DFT results

At the r²SCAN level, Ti3V2N5 (Immm) (-1% uniaxial deformation along [100]) shows a lattice constant a of 2.928 Å, a lattice constant b of 4.195 Å, a lattice constant c of 14.88 Å, a density of 5.735 g/cm³, a mean distance to the nearest neighbour of 2.077 Å and a shortest distance from V to its first shell of neighbours of 2.076 Å.

Experimentally, unstrained In2Ge2O7 (C2/m) has a band gap of 4.43 eV. At the GGA-PBEsol level, thortveitite-type In2Ge2O7 (-1.5% [001] uniaxial strain, lateral dimensions fixed) shows a calculated smallest direct gap of 2.088 eV.

Measurements on unstrained BeO (P63mc) find a band gap of 10.5 eV. At the GW (G0W0@PBE) level, BeO (F-43m) (-0.8% biaxial strain in the (111) plane) shows a calculated smallest direct gap of 10.23 eV.

At the TPSS level, Sr3HfTi2O9 (P4/mmm) (remark: doubtful: it includes the strain energy of another functional's geometry) shows an energy of formation of -3.27 eV/atom.